Calculations on SrRuO3 [Cmcm] with LDA (remark: doubtful) yield a density of states within about 0.2 eV of the Fermi level of 0.538 states/eV per atom.
With rSCAN, we obtain for Nb4P2O [No. 187] a density of states within about 0.2 eV of the Fermi level of 0.441 states/eV per atom.
Calculations on ordered In0.5Ga0.5 [No. 166] with PBE (remark: doubtful) yield a density of states within about 0.2 eV of the Fermi level of 0.364 states/eV per atom.
Calculations on Ru2CuAl6 [C2/m] (+4.5% shear strain between [010] and [100]) with PBEsol yield a density of states within about 0.2 eV of the Fermi level of 0.208 states/eV per atom and an energy relative to the unstrained cell of 11.55 meV/atom.
With PBEsol, we obtain for Hg3Rb5 [No. 156] a density of states within about 0.2 eV of the Fermi level of 0.661 states/eV per atom.
Calculations on PdNi2 [No. 164] with PBEsol yield a density of states within about 0.2 eV of the Fermi level of 1.671 states/eV per atom, a mean Fermi velocity of 2.573 10⁵ m/s, a spin polarisation near the Fermi level of -76.83 % and a largest spin moment on one atom of 0.737 μB.
Calculations on WAs [I41md] with LDA yield a density of states within about 0.2 eV of the Fermi level of 0.625 states/eV per atom and a mean Fermi velocity of 4.133 10⁵ m/s.
Calculations on AgAl7 [P-6m2] with PBEsol yield a density of states within about 0.2 eV of the Fermi level of 0.393 states/eV per atom.
With LDA, we obtain for VAl [P4/mmm] a density of states within about 0.2 eV of the Fermi level of 0.703 states/eV per atom, a mean Fermi velocity of 3.605 10⁵ m/s, an elastic constant C11 of 339.9 GPa, an elastic constant C12 of 34.45 GPa, an elastic constant C13 of 112.8 GPa and an elastic constant C33 of 258.3 GPa.
With LDA, we obtain for MoNb [No. 65] (under an applied pressure of 8 GPa) a density of states within about 0.2 eV of the Fermi level of 0.565 states/eV per atom and a mean Fermi velocity of 8.494 10⁵ m/s.
Calculations on Zr2Hf3B4N [No. 160] (lattice parameters set to Hf3Zr2C4N values) with vdW-DF yield a density of states within about 0.2 eV of the Fermi level of 0.348 states/eV per atom.
Calculations on Cu3Al4 [C2/m] with LDA yield a density of states within about 0.2 eV of the Fermi level of 0.347 states/eV per atom.
Calculations on rock-salt ZrN [Fm-3m] with PBE yield a density of states within about 0.2 eV of the Fermi level of 0.338 states/eV per atom and a mean Fermi velocity of 10.07 10⁵ m/s.
Calculations on rock-salt TiN [Fm-3m] (-1.5% uniaxial strain along [001]) with PBE yield a density of states within about 0.2 eV of the Fermi level of 0.421 states/eV per atom, a mean Fermi velocity of 7.048 10⁵ m/s, an energy relative to the unstrained cell of 3.687 meV/atom and a uniaxial stress, positive in tension of -8.702 GPa.
Calculations on TaC [No. 187] (lattice parameters set to MoC values) with WC yield a density of states within about 0.2 eV of the Fermi level of 0.692 states/eV per atom and a mean Fermi velocity of 4.275 10⁵ m/s.
With PBE, we obtain for Au2NbZr [No. 38] a density of states within about 0.2 eV of the Fermi level of 1.127 states/eV per atom and a mean Fermi velocity of 2.725 10⁵ m/s.